Simulation summary

KTlO$_{2}$ (P6$_{3}$/mmc, hexagonal) by B1WC → theoretical band gap E$_{g}$ 2.05 eV